DFT results

aqueous protolytic equilibrium [Pt(C$_3$H$_4$N$_2$)(H$_2$O)$_3$]²⁺ ⇄ [Pt(C$_3$H$_4$N$_2$)(OH)(H$_2$O)$_2$]⁺ + H⁺, ligand, in any protonation state: imidazole by PBE0-D3(BJ)/SMD//B3LYP-D4 with 12 explicit outer waters (remark: the same calculation in ωB97M-V/SMD missed its lab check; the method's mean absolute error on like measurements is 2.2 log units) → acidity constant pK_a at 25 °C -0.4
aqueous protolytic equilibrium [Sc(H$_3$SiO$_4$)(H$_2$O)$_5$]²⁺ ⇄ [Sc(H$_3$SiO$_4$)(OH)(H$_2$O)$_4$]⁺ + H⁺, ligand, in any protonation state: silicate by PBE0-D3(BJ)/SMD//B3LYP-D4 with 12 explicit outer waters (remark: the same calculation in ωB97M-V/SMD missed its lab check; the method's mean absolute error on like measurements is 2.2 log units) → acidity constant pK_a at 25 °C 1.0
aqueous-phase deprotonation [Hg(C$_2$H$_3$N$_3$)(H$_2$O)$_5$]²⁺ → [Hg(C$_2$H$_3$N$_3$)(OH)(H$_2$O)]⁺ + H⁺ + 3 H$_2$O, ligand, in any protonation state: 1,2,4-triazole by LC-ωPBE-D3(BJ)/SMD//B3LYP-D4 with no outer waters and a literature proton hydration energy (remark: the same calculation in ωB97M-V/SMD missed its lab check; the method's mean absolute error on like measurements is 4.1 log units) → acidity constant pK_a at 25 °C -5.7
the aqueous equilibrium [Co(C2H3N3)2(H2O)4]²⁺ ⇌ [Co(C2H2N3)(C2H3N3)(H2O)4]⁺ + H⁺, ligand, in any protonation state: 1,2,4-triazole by ωB97M-V/SMD//B3LYP-D4 with no outer waters and a literature proton hydration energy (remark: this method missed its lab check; the method's mean absolute error on like measurements is 4.1 log units) → acidity constant pK_a at 25 °C 4.9, Δ$_r$G° at 25 °C 27.8 kJ/mol
formation of the [Ti(C$_6$H$_4$O$_2$)$_2$(OH)(H$_2$O)]⁻ anion by H⁺ release from aqueous [Ti(C$_6$H$_4$O$_2$)$_2$(H$_2$O)$_2$], ligand, in any protonation state: catecholate by ωB97M-V/C-PCM//B3LYP-D4 with no outer waters and a literature proton hydration energy (remark: the same calculation in ωB97M-V/SMD missed its lab check) → acidity constant pK_a at 25 °C -1.6
[Ca(C$_2$H$_3$O$_2$)(H$_2$O)$_6$]⁺ = [Ca(C$_2$H$_3$O$_2$)(OH)(H$_2$O)$_4$] + H$_2$O + H⁺ (aqueous), ligand, in any protonation state: acetate by LC-ωPBE-D3(BJ)/SMD//B3LYP-D4 with no outer waters and a literature proton hydration energy (remark: the same calculation in ωB97M-V/SMD missed its lab check; the method's mean absolute error on like measurements is 4.1 log units) → acidity constant pK_a at 25 °C 17.2
[Zn(CH$_2$N$_5$)$_2$(H$_2$O)$_4$](aq) ⇌ [Zn(CH$_2$N$_5$)$_2$(OH)(H$_2$O)]⁻(aq) + 2 H$_2$O + H⁺(aq), ligand, in any protonation state: 5-aminotetrazolate by ωB97M-V/C-PCM//B3LYP-D4 with no outer waters and a literature proton hydration energy (remark: the same calculation in ωB97M-V/SMD missed its lab check) → acidity constant pK_a at 25 °C 5.7
the aqueous equilibrium [Bi(H3SiO4)(H2O)7]²⁺ ⇌ [Bi(H3SiO4)(OH)(H2O)5]⁺ + H2O + H⁺, ligand, in any protonation state: silicate by r2SCAN-D4/SMD//B3LYP-D4 with no outer waters and a literature proton hydration energy (remark: the same calculation in ωB97M-V/SMD missed its lab check; the method's mean absolute error on like measurements is 4.0 log units) → acidity constant pK_a at 25 °C 1.6
the aqueous equilibrium [Fe(C2H3N3)2(H2O)4]³⁺ ⇌ [Fe(C2H3N3)2(OH)(H2O)3]²⁺ + H⁺, ligand, in any protonation state: 1,2,4-triazole by PBE0-D3(BJ)/SMD//B3LYP-D4 with no outer waters and a literature proton hydration energy (remark: the same calculation in ωB97M-V/SMD missed its lab check; the method's mean absolute error on like measurements is 4.1 log units) → acidity constant pK_a at 25 °C -5.7
the aqueous equilibrium [Ce(C2HO4)(H2O)8]³⁺ ⇌ [Ce(C2O4)(H2O)6]²⁺ + 2 H2O + H⁺, ligand, in any protonation state: oxalate by ωB97M-V/SMD//B3LYP-D4 with no outer waters and a literature proton hydration energy (remark: this method missed its lab check; the method's mean absolute error on like measurements is 4.1 log units) → acidity constant pK_a at 25 °C -13.4, Δ$_r$G° at 25 °C -76.6 kJ/mol